| compound | case | theory | remark | result |
|---|---|---|---|---|
| substitutional N on the O site in amorphous In-Zn-O (In:Zn = 2:1) | at an O site originally bonded to Zn at 1.87 Å, In at 2.04 Å, Zn at 2.05 Å | DFT (r2SCAN) | a learned potential made the glass; not checked against measurements, and a related check on crystals missed; one site in one model; in a larger cell the conduction band may take its electrons | transition level above valence band (+1/-1) 0.73 eV |
| SiO₂-covered Si(001) (model #3) | Si atom (bonded to 2 O at 1.65 Å and 2 Si at 2.31 to 2.37 Å; 0.6 Å into the amorphous SiO2 from the interface) in a stack | PBEsol ΔSCF on HSE06 geometries | atoms' shifts narrowly missed their lab check; one small model of the interface; the frozen core made Si's shifts 12% too large in test molecules; includes this model's interface dipole | core-level Si 2p binding-energy shift (relative to the mean line inside the Si) 1.64 eV; initial-state part of the Si 2p shift (relative to the mean line inside the Si) 0.88 eV; final-state (screening) part of the Si 2p shift (relative to the mean line inside the Si) 0.76 eV |